Simulation summary

ScGaN2 (space group C2/m) by DFT (LDA) (remark: doubtful: it includes the strain energy of another functional's geometry) → formation energy from the elements -1.28 eV/atom
Li2BaSrSb2 (space group P-3m1) by RPA@r2SCAN → formation energy from the elements -1.12 eV/atom